First-principles data

Compound; Space group; Functional; Density of states within about 0.4 eV of the Fermi level [states/eV per atom]; Shear modulus (Hill average) [GPa]; Young's modulus (Hill average) [GPa]; Highest zone-centre vibration of the computed cell [cm⁻¹]; Energy of mixing from ZrTe3 and TiTe3 in the P21/m structure [meV/atom]; Poisson's ratio (Hill average)
ZrTiTe6; Pm; rVV10; 0.365; 15.17; 39.74; 234.0; 5.262; 0.310